Calculated properties

| Formula | Case | Theory | Remark | Result |
|---|---|---|---|---|
| SiOCH, modeled as methylated amorphous SiO2 with 2.8 Si-CH3 and 1.4 OH per nm² | reaction butanal → C4H8O(CH3)* (in which the surface's Si-C bond parts, with what it took from the surface in brackets), 1.45 nm² supercell, gas pressure 10 Pa | transition-state theory on r2SCAN+rVV10 | this method missed its lab check on sticking probabilities; one patch of a glass that a learned potential made; the slab may have a lower form; with estimated vibrations | log10 of the prefactor of the reaction from the adsorbed state in s⁻¹ (250 °C) 12.2; log10 of the rate constant of the reaction from the adsorbed state in s⁻¹ (250 °C) -13.4 |
| clean Ru(0001) surface | reaction [C4H9S]* + AlMe3 → Me* + [C4H9S]AlMe2* (AlMe3 = trimethylaluminium) at a full inhibitor layer of butanethiol (bound by BuSH → C4H9S* + ½ H2; 5.7 per nm²), less one molecule per cell,, 1.57 nm² supercell, gas pressure 10 Pa | transition-state theory on r2SCAN+rVV10 | not checked against measurements; from a constrained structure, not a true saddle; the top may be a constrained point on the way into the layer; with estimated vibrations | log10 of the prefactor of the reaction from the adsorbed state in s⁻¹ (250 °C) 12.1; log10 of the rate constant of the reaction from the adsorbed state in s⁻¹ (250 °C) 9.6 |
| clean Mo(110) surface | reaction MoO2Cl2 → MoO2Cl* + Cl* at a full inhibitor layer of phenol (bound by phenol → C6H5O* + ½ H2; 2.6 per nm²), 1.54 nm² supercell, gas pressure 10 Pa | transition-state theory on r2SCAN+rVV10 | not checked against measurements; from a constrained structure, not a true saddle; with estimated vibrations | log10 of the prefactor of the reaction from the adsorbed state in s⁻¹ (400 °C) 13.2; log10 of the rate constant of the reaction from the adsorbed state in s⁻¹ (400 °C) 4.2 |
| amorphous HfO2 surface bearing 6.7 OH groups per nm² | reaction O-H* + Ru(tmm)(CO)3 → O-Ru(CO)3(tmm·H)* (Ru(tmm)(CO)3 = tricarbonyl(trimethylenemethane)ruthenium) at a full inhibitor layer of trimethoxy(propyl)silane (bound by Si(nPr)(OMe)3 + H* → SiC5H13O2* + CH4O; 2.5 per nm²), 1.19 nm² supercell, gas pressure 10 Pa | transition-state theory on r2SCAN+rVV10 | not checked against measurements; from a constrained structure, not a true saddle; one patch of a glass that a learned potential made; with estimated vibrations | log10 of the prefactor of the reaction from the adsorbed state in s⁻¹ (250 °C) 11.9; log10 of the rate constant of the reaction from the adsorbed state in s⁻¹ (250 °C) -23.6 |
| clean Cu(111) surface | reaction [C4H10O3P]* + Ru(tmm)(CO)3 → [C4H10O3P]Ru(tmm)(CO)2* + CO (Ru(tmm)(CO)3 = tricarbonyl(trimethylenemethane)ruthenium) at a full inhibitor layer of butylphosphonic acid (bound by BuPO3H2 → PC4H10O3* + ½ H2; 5.4 per nm²), 1.48 nm² supercell, gas pressure 10 Pa | transition-state theory on r2SCAN+rVV10 | not checked against measurements; from a constrained structure, not a true saddle; with estimated vibrations | log10 of the prefactor of the reaction from the adsorbed state in s⁻¹ (250 °C) 13.0; log10 of the rate constant of the reaction from the adsorbed state in s⁻¹ (250 °C) -41.6 |
| amorphous Al2O3 surface bearing 7.2 OH groups per nm² | reaction O-[C4H12NSi]* + Mo(NMe2)4 → O-Mo(NMe2)3* + [C4H12NSi]NMe2 (Mo(NMe2)4 = tetrakis(dimethylamido)molybdenum) at a full inhibitor layer of bis(dimethylamino)dimethylsilane (bound by SiMe2(NMe2)2 + H* → SiC4H12N* + C2H7N; 1.8 per nm²), 1.11 nm² supercell, gas pressure 10 Pa | transition-state theory on r2SCAN+rVV10 | not checked against measurements; an unconfirmed saddle; its electronic state is in doubt; one patch of a glass that a learned potential made; the slab has a lower form; with estimated vibrations | log10 of the prefactor of the reaction from the adsorbed state in s⁻¹ (250 °C) 9.4; log10 of the rate constant of the reaction from the adsorbed state in s⁻¹ (250 °C) -15.2 |
| clean W(110) surface | reaction Ru(tmm)(CO)3 → Ru(tmm)(CO)2* + CO* (Ru(tmm)(CO)3 = tricarbonyl(trimethylenemethane)ruthenium), 1.13 nm² supercell, gas pressure 10 Pa | transition-state theory on r2SCAN+rVV10 | this method missed its lab check on sticking probabilities; the adsorbed molecule has a nearly broken bond; with estimated vibrations | log10 of the prefactor of the reaction from the adsorbed state in s⁻¹ (250 °C) 13.6; log10 of the rate constant of the reaction from the adsorbed state in s⁻¹ (250 °C) 9.6 |
| a-Si3N4 with 4.3 NH2/nm² and 4.3 NH/nm² | reaction hexyne → C6H10* (in which the surface's Si-N bond parts; hexyne = 3-hexyne), 1.16 nm² supercell, gas pressure 10 Pa | transition-state theory on r2SCAN+rVV10 | this method missed its lab check on sticking probabilities; its edge-sharing tetrahedra may be unusually reactive; one patch of a glass that a learned potential made; the adsorbed and transition states count from slightly different forms of the surface; the reference surface relaxed to a lower form; the slab has a lower form; the surface rearranged as it relaxed; with estimated vibrations | log10 of the prefactor of the reaction from the adsorbed state in s⁻¹ (250 °C) 11.5; log10 of the rate constant of the reaction from the adsorbed state in s⁻¹ (250 °C) -7.6 |